First-principles data

r2SCAN predicts that monoclinic Bi3NbO9Ti (P21) has a centroid of the Bi-projected phonon DOS of 96 cm^-1, a centroid of the Ti-projected phonon DOS of 317 cm^-1, a centroid of the Nb-projected phonon DOS of 249 cm^-1 and a centroid of the O-projected phonon DOS of 389 cm^-1.
r2SCAN gives LaBiV2O8 (I-4m2) a centroid of the La-projected phonon DOS of 141 cm^-1, a centroid of the Bi-projected phonon DOS of 76 cm^-1, a centroid of the V-projected phonon DOS of 418 cm^-1 and a centroid of the O-projected phonon DOS of 399 cm^-1.
r2SCAN gives trigonal AgCuF6Mg (P-31c) a centroid of the Ag-projected phonon DOS of 104 cm^-1, a centroid of the Cu-projected phonon DOS of 263 cm^-1, a centroid of the Mg-projected phonon DOS of 334 cm^-1 and a centroid of the F-projected phonon DOS of 282 cm^-1.
r2SCAN predicts that trigonal CMgO3 (P321) has a centroid of the Mg-projected phonon DOS of 301 cm^-1, a centroid of the C-projected phonon DOS of 1036 cm^-1 and a centroid of the O-projected phonon DOS of 545 cm^-1.
r2SCAN gives alpha-AgCuO4P a centroid of the Ag-projected phonon DOS of 83 cm^-1, a centroid of the Cu-projected phonon DOS of 191 cm^-1, a centroid of the P-projected phonon DOS of 617 cm^-1 and a centroid of the O-projected phonon DOS of 491 cm^-1.
r2SCAN+rVV10 gives tetragonal AlGaSrTe4 (P4/nbm) a centroid of the Sr-projected phonon DOS of 88 cm^-1, a centroid of the Ga-projected phonon DOS of 163 cm^-1, a centroid of the Al-projected phonon DOS of 276 cm^-1 and a centroid of the Te-projected phonon DOS of 99 cm^-1.
r2SCAN+rVV10 gives monoclinic ISbTe (C2/m) a centroid of the Sb-projected phonon DOS of 99 cm^-1, a centroid of the Te-projected phonon DOS of 103 cm^-1 and a centroid of the I-projected phonon DOS of 66 cm^-1.
r2SCAN+U+rVV10 gives monoclinic Al2Br8Ti (C2/c) a centroid of the Al-projected phonon DOS of 338 cm^-1, a centroid of the Ti-projected phonon DOS of 180 cm^-1 and a centroid of the Br-projected phonon DOS of 107 cm^-1.
r2SCAN gives tetragonal Ba2Cu3F2O4 (I4/mmm) a centroid of the Ba-projected phonon DOS of 95 cm^-1, a centroid of the Cu-projected phonon DOS of 221 cm^-1, a centroid of the O-projected phonon DOS of 383 cm^-1 and a centroid of the F-projected phonon DOS of 161 cm^-1.
r2SCAN gives cubic Al2CTi6 (Fm-3m) a centroid of the Ti-projected phonon DOS of 194 cm^-1, a centroid of the Al-projected phonon DOS of 254 cm^-1 and a centroid of the C-projected phonon DOS of 540 cm^-1.
r2SCAN predicts that monoclinic HO5PrS (P21/c) has a centroid of the Pr-projected phonon DOS of 137 cm^-1, a centroid of the H-projected phonon DOS of 1672 cm^-1, a centroid of the S-projected phonon DOS of 693 cm^-1 and a centroid of the O-projected phonon DOS of 487 cm^-1.
r2SCAN+U gives triclinic AgCrO8P2 (P-1) a centroid of the Ag-projected phonon DOS of 119 cm^-1, a centroid of the Cr-projected phonon DOS of 336 cm^-1, a centroid of the P-projected phonon DOS of 597 cm^-1 and a centroid of the O-projected phonon DOS of 504 cm^-1.